{"formula": "low-density amorphous structure of InGaZnO4 at 5.24 grams per cubic centimetre", "case": "H atom (neighbours Ga at 1.64 Å (which has 4 O), Zn at 1.78 Å (3 O); nearest O at 2.79 and 2.82 Å) at an O vacancy holding two H (charge +1; as one H on metal and a hydroxyl; the missing O was bonded to 1 In, 1 Ga and 1 Zn; nearest metals Ga at 1.7 Å, Zn at 2.0 Å, Zn at 2.9 Å, In at 3.0 Å and In at 3.6 Å)", "xc": "DFT (r2SCAN)", "remark": "a learned potential made the glass", "integrated s spin density within the atom's PAW sphere [electrons]": 0.002}